Computed values

Task: estimate the PBEsol on HSE06 geometries result for S on Si's site next to interstitial N in diamond cubic Si [Fd-3m] (charge 0, spin 1/2, about Cs symmetry, nucleus: Si with 1 S at 2.34 Å and 3 Si at 2.34 to 2.36 Å, with the most spin, mean of 2 alike) (remark: the cell is far too small for this state; the isotropic part lacks core polarization).
Answer: isotropic ²⁹Si hyperfine coupling a -31.0 MHz and axial ²⁹Si hyperfine coupling b (A∥ = a + 2b) -6.40 MHz

Task: estimate the r2SCAN+rVV10 result for the reaction O-H* + Sn(OMe)4 → O-Sn(OMe)3* + MeOH (first ligand exchange) on amorphous InGaZnO₄ with a surface OH density of 6.9 nm⁻² (1.16 nm² cell) (remark: one patch of a glass that a learned potential made).
Answer: H-O distance at the transition state (a bond that the reaction forms) 1.42 Å, Sn-O distance at the transition state (a bond that the reaction forms) 2.11 Å, O-H distance at the transition state (a bond that the reaction breaks) 1.06 Å, Sn-O distance at the transition state (a bond that the reaction breaks) 2.07 Å and lower bound on the transition state's imaginary frequency 660 cm-1

Q: What does r2SCAN give for a Zn atom (bonded to 4 O; 1.88 Å from the defect) at an O vacancy (charge +2; the missing O was bonded to 1 In and 3 Zn; nearest metals Zn at 1.9 Å, Zn at 2.3 Å, Zn at 2.4 Å, In at 2.5 Å and In at 3.3 Å) in amorphous indium zinc oxide with an atomic In:Zn ratio of 2:1 (remark: such values missed their lab check; a learned potential made the glass)?
A: The quadrupole coupling C_Q of ⁶⁷Zn is 22.6 MHz and the field-gradient asymmetry η is 0.52.

Task: estimate the PBEsol on HSE06 geometries result for the Sn_Ga-O_As complex in zincblende gallium arsenide [F4̄3m] (charge +1, spin 1/2, about C3v symmetry, nucleus: Ga with 4 As at 2.44 to 2.47 Å, 4.15 Å from the atom with the most spin, mean of 3 alike) (remark: this charge is never the stable one).
Answer: net spin on the atom (in its Voronoi cell) 0.021 electrons

Task: estimate the r2SCAN on HSE06 geometries result for a Tc_Sn center in rutile tin dioxide [P4₂/mnm] (charge +1, spin 1, about C2h symmetry).
Answer: net spin on all the O atoms 0.35 electrons, net spin on all the Sn atoms 0.07 electrons and net spin on all the Tc atoms 1.58 electrons

Q: What does ωB97M-V/C-PCM//B3LYP-D4 with no outer waters give for the aqueous ligand exchange reaction [WO₄]²⁻ + C₃H₆O₃ → [WO₃(C₃H₄O₃)]²⁻ + H₂O (ligand, in any protonation state: L-lactate) (remark: not checked against measurements, and ωB97M-V/SMD's mean absolute error on binding constants is 9.3 log units)?
A: The log10 of the equilibrium constant at 25 °C is 9.2.

Task: estimate the r2SCAN+rVV10//rev-vdW-DF2 result for the reaction Rh(CH2CHCH2)(CO)2* → Rh(CO)2* + CH2CHCH2* on Si-terminated MnP-type RhSi(011) (axes b < a < c) precovered with 12.6 H per nm² (1.58 nm² cell) (remark: the same calculation in rev-vdW-DF2 missed its lab check on clean surfaces' barriers; the layer rearranges into a higher form than its reference, and a lower one may exist; the surface itself rearranges; only an estimate, as no saddle converged).
Answer: activation barrier from the adsorbed reactant 0.59 eV

Q: What does harmonic transition-state theory on rev-vdW-DF2 give for c-[CCHCHCHCCHCHCH]* → CHCHCCHCHCHCCH* on Rh(100) (remark: this method missed its lab check on barriers)?
A: The log10 of the forward rate constant in s⁻¹ (200 °C) is 6.2, the log10 of the forward rate constant in s⁻¹ (300 °C) is 7.5, the log10 of the forward rate constant in s⁻¹ (400 °C) is 8.4 and the log10 of the backward rate constant in s⁻¹ (300 °C) is -4.1.